Calculated properties

Task: estimate the r²SCAN+rVV10 result for a Pd dopant on a Mo site in wolframite-type magnesium molybdate (substituted fraction x = 1/4).
Answer: net magnetic moment of the simulation cell (spin only) 2 Bohr magnetons and maximum local spin moment 0.716 Bohr magnetons

Task: estimate the r²SCAN+D3(BJ) result for a neutral vacancy on the Zr sublattice (site 2 of 2) in Zr2TiSiO8 (Cmm2) (48-atom supercell).
Answer: net magnetic moment of the simulation cell (spin only) 4 Bohr magnetons and maximum local spin moment 0.694 Bohr magnetons

Task: estimate the r²SCAN+rVV10 result for neutral H at an interstitial site in Li2MnTeO6 (C2) (30-atom supercell).
Answer: net magnetic moment of the simulation cell (spin only) 10 Bohr magnetons and maximum local spin moment 3.384 Bohr magnetons

Q: What does r²SCAN+D4 give for a neutral vacancy on the P sublattice (site 3 of 4) in Al7P4As2Sb (R3m) (56-atom supercell) (remark: doubtful)?
A: The net magnetic moment of the simulation cell (spin only) is 0.333 Bohr magnetons and the maximum local spin moment is 0.032 Bohr magnetons.